Compound, Space group, System, Functional, Remark, Result
ZnEt2 adsorbed on amorphous HfO2 with 6.7 OH per nm², -, "coverage 0.84 per nm², intact", RPA@PBEsol//r2SCAN+rVV10, "not checked against measurements; one small patch, and a learned potential made the glass", "E_slab+ads − E_slab − E_ads,free -0.70 eV"
isolated slab with 8 metal-atom layers built from bulk ferroelectric Pca21 Hf0.5Zr0.5O2 in the (011) orientation, -, "spontaneous polarization along c, Hf and Zr on alternating atomic planes, 2:1 F-for-O exchange, 3 O replaced per 37 Å² of each surface", r2SCAN+rVV10, not checked against measurements, interlayer spacing between cation layers 1 and 2 (numbered from the positively polarized surface) 1.574 angstrom; interlayer spacing between cation layers 2 and 3 (numbered from the positively polarized surface) 1.928 angstrom; interlayer spacing between cation layers 3 and 4 (numbered from the positively polarized surface) 1.820 angstrom; interlayer spacing between cation layers 4 and 5 (numbered from the positively polarized surface) 1.803 angstrom; interlayer spacing between cation layers 5 and 6 (numbered from the positively polarized surface) 1.773 angstrom; interlayer spacing between cation layers 6 and 7 (numbered from the positively polarized surface) 1.832 angstrom
lutetium-doped wurtzite GaN (33.3% of cation sites), -, "(0001) film, 0% biaxial strain, one Ga32Lu16N48 SQS", DFT (r2SCAN), the same calculation in r2SCAN+rVV10 missed its lab check, in-plane optical dielectric constant (perpendicular to c) 5.79; ε_∞ parallel to c 5.93
the gas-phase ligand exchange IrF6 + SiH3N(CH3)2 → Ir(N(CH3)2)F5 + SiH3F, -, -, ωB97M-V//ωB97X-D3(BJ), "not checked against measurements; part of the path wasn't followed, so the barrier may be higher; strong spin-orbit coupling is left out", "transition-state enthalpy at 298 K (relative to the separated reactants, doublet path) -27.3 kJ/mol"
gaseous CHF2CF2CH2, -, -, ωB97M-V//ωB97X-D3(BJ), not checked against measurements, EA_ad (anion is a loosely bound fragment complex) 2.09 eV
ZrO + Cl⁺ + 2e⁻ channel in the electron ionization of gas-phase ZrOCl, -, -, r2SCAN-D4//ωB97X-D3(BJ), not checked against measurements; a ground state's spin is unsure, thermochemical onset at 0 K 17.99 eV
"Si0.5Ge0.5(100)-(2×1) surface, each dimer atom capped by one H", -, "etch step (*Ge)2Ge(OH)2 + H2O(g) + H2O(g) → (*Ge)Ge(OH)3 + *GeH + H2O(g) (H2O breaking the Ge-Ge back bond, with a second H2O as the proton's relay; once the site has reacted with 1 H2O), 1.22 nm² slab cell", transition-state theory on ωB97M-V//r2SCAN+rVV10, r2SCAN+rVV10 missed its lab check on barriers; a lower path may exist; one random arrangement of the alloy, log10 of the first-order rate constant in s⁻¹ for reaction of the adsorbed reactant at 25 °C -26.2; log10 of the first-order rate constant in s⁻¹ for reaction of the adsorbed reactant at 250 °C -9.8; log10 of the first-order rate constant in s⁻¹ for reaction of the adsorbed reactant at 600 °C -1.1
67° (-4 7 -1)/(1 -6 13) asymmetric grain boundary in C11b WSi2, -, -, r2SCAN + Landauer transport, "this method missed its lab check on pure metals' clean boundaries; sensitive to the cell, as the crystal has few channels", RA product 53.7 fΩ m²; average probability that an electron coming from the (-4 7 -1) grain is reflected 87.6 %; average probability that an electron coming from the (1 -6 13) grain is reflected 89.4 %; Landauer conductance divided by cross-sectional area 0.01650 ×10¹⁵ S/m²
Ni_Si at the Σ11 (113)[1-10] symmetric tilt grain boundary in CaF2-type NiSi2, -, one antisite per 0.72 nm² of boundary area, DFT (PBEsol), not checked against measurements, "Rice-Wang change in cleavage energy per antisite atom, negative when the antisite atom embrittles, with the atom at its minimum-energy site on either fracture surface 0.49 eV"
β-Si3N4(0001) with 6.0 NH2 and 6.0 NH per nm², -, "reaction N-H* + SiH2(NHtBu)2 → N-SiH2(NHtBu)* + tBuNH2 (first ligand exchange), 1.50 nm² cell", ωB97M-V//r2SCAN+rVV10 with a CCSD(T) cluster correction, not checked against measurements, "adsorption energy before reaction (negative if bound) -0.74 eV; energy change on going from the separated reactants to the separated products -0.49 eV; reaction energy from separated reactants to adsorbed products, before desorption -1.09 eV; E_des of the gaseous product 0.60 eV"
PtAl, P213, off-center Cl on the Pt site, RPBE + defect scattering theory, "not checked against measurements; only the initial slope, as a whole at.% may add far less", "residual resistivity increase per at.% of defects, dilute limit 148 μΩ cm per at.%"
hydroxyl-terminated α-Al2O3(0001) at a bridging OH coverage of 15.3 nm⁻², -, "C atom (in C2H6Si; bonded to 3 H and Si; one of 2 alike) of the adsorbed product of the step O-H* + O-SiMe2(NMe2)* → (O)2SiMe2* + HNMe2 (earlier: SiMe2(NMe2)2 binds at O-H and loses NMe2 as HNMe2), θ = 0.73 nm⁻²", r2SCAN ΔSCF on r2SCAN+rVV10 geometries, "its lab check passed, but had no case like this; the product may have lower forms", "C 1s core ionization energy (relative to the vacuum level of the surface with no adsorbate, calibrated using one experimental peak) 288.13 eV"